DFT results

We ran DFT-r2SCAN on V2CuGa [P21/m] and found that its cell volume per atom is 13 Å3/atom.

We ran DFT-r2SCAN on the tetragonal plutonium oxybromide(100) surface [P4/nmm, tetragonal] (10.1 Å film) and found that its largest on-site spin moment is 5.009 μ_B.

We ran DFT-r2SCAN on Ge replacing In (GeIn) in tetragonal Mg$_{2}$AgInTe$_{4}$ [I$\bar{4}$2m, tetragonal] (1 in 4) and found that its unit-cell parameter a is 6.519 Å, its cell length c is 12.73 Å, its avg. dopant–NN distance (4 neighbors) is 2.760 Å and its per-atom volume change ΔV/V$_{0}$ is -0.461 %.

We ran DFT-HSE06 on a neutral missing Se atom (VSe) in orthorhombic Mg$_{3}$CdS$_{2}$Se$_{2}$ [Cmm2, orthorhombic] (32-atom cell, from the pure elements) and found that its formation energy is 3.7 eV.

When tetragonal WRh$_{2}$Cu [I4/mmm, tetragonal] is calculated with DFT-PBEsol, the lowest zone-center optical phonon frequency (negative if imaginary) is 139.8 cm-1.

When Mn replacing Cu (MnCu) (site 1 of 4) in trigonal Pt$_{4}$PdCu$_{7}$ [P$\bar{3}$m1, trigonal] (14.3% Mn) is calculated with DFT-PBEsol, the DOS within ~0.4 eV of E$_{F}$ is 0.576 states/eV per atom, the near-E$_{F}$ spin polarization is 4.31 %, the M$_{tot}$ per cell is 3.892 μ_B and the largest on-site spin moment is 3.417 μ_B.

When orthorhombic Hf$_{5}$Zn$_{2}$Al [Fmmm, orthorhombic] is calculated with DFT-r2SCAN, the cell volume per atom is 19 Å3/atom.

We ran MN12-SX on monoclinic GaAl$_{2}$Se$_{3}$ [C2/m, monoclinic] (remark: doubtful: the result may owe much to the strain of another method's geometry) and found that its calculated band gap is 2.6 eV.

We ran DFT-r2SCAN on a neutral missing Zr atom (VZr) (15-fold site) in orthorhombic MgZr$_{3}$N [Cmcm, orthorhombic] (30-atom cell, from the pure elements) and found that its formation energy is 3.5 eV.

We ran DFT-PBEsol on tetragonal ZrIr$_{2}$Pt [P4/mmm, tetragonal] and found that its DOS within ~0.4 eV of E$_{F}$ is 0.534 states/eV per atom.

We ran DFT-PBEsol on monoclinic CsI$_{4}$ [P2$_{1}$/c, monoclinic] and found that its calculated minimum direct band gap is 1.731 eV.

We ran vdW-DF3-opt1 on Ni replacing Pt (NiPt) (4-fold site) in orthorhombic Ba$_{2}$Pt$_{3}$CuGe$_{4}$ [C222, orthorhombic] (1 in 9) and found that its DOS within ~0.4 eV of E$_{F}$ is 0.529 states/eV per atom.

We ran DFT-r2SCAN on Cu4P4As3N5 [P1] (remark: doubtful: the cell and its end members may not have kept one structure) and found that its energy relative to the composition-weighted average of CuPN$_{2}$ and CuPAs$_{2}$ in their I$\bar{4}$2d forms is 202.5 meV/atom.

When orthorhombic TaNbRu [Fmm2, orthorhombic] is calculated with DFT-PBEsol, the bulk elastic modulus is 243 GPa.

When Sn replacing Pb (SnPb) (site 3 of 4) in monoclinic Pb$_{8}$S$_{6}$SeTe [P2/m, monoclinic] (1 in 16) is calculated with r2SCAN+rVV10, the substitutional energy is 0.5 eV.

When the (010) surface of CuAlSTe [Cc] (4.0 Å film) is calculated with GW (G0W0 from r2SCAN), the calculated minimum direct band gap is 4.117 eV.

We ran sX-LDA on PtSiS3 [C2/m] and found that its median photon energy hν for optical transitions is 6.749 eV.

We ran DFT-PBEsol on a neutral Zn vacancy (site 5 of 6) in CdZn3S3Se [P3m1] (48-atom cell, from the pure elements) and found that its formation energy is 3.7 eV.

We ran DFT-PBEsol on orthorhombic LaYPd$_{2}$In$_{4}$ [Amm2, orthorhombic] (remark: without LO-TO splitting) and found that its highest-frequency Γ mode without LO–TO splitting is 169 cm-1.

We ran DFT-PBEsol on the rhombohedral CaPdAgZn(11$\bar{2}$0) surface [R3m, rhombohedral] (6.6 Å film) and found that its calculated band gap is 0.0 eV.

We ran SevenNet-0 (machine-learned potential) on neutral interstitial O (O$_{i}$) in cubic Li$_{3}$Tl [Fm$\bar{3}$m, cubic] (32-atom cell, Li-rich) and found that its formation energy is -3.1 eV.

We ran DFT-r2SCAN on Cl replacing S (ClS) (6-fold site) in monoclinic ScTl$_{2}$BiS$_{4}$ [P2/m, monoclinic] (1 in 16) and found that its substitutional energy is 0.0 eV.

When Ca substituting for La (7-fold site) in La5YO9 [P31m] (1 in 10) is calculated with r2SCANh, the calculated largest energy gap near the Fermi level is 4.799 eV, the M$_{tot}$ per cell is 1 μ_B and the largest on-site spin moment is 0.137 μ_B.

When a neutral Pb interstitial in Pt5PbSi [P4/mmm] (28-atom cell) is calculated with DFT (LDA), the DOS within ~0.4 eV of E$_{F}$ is 0.365 states/eV per atom.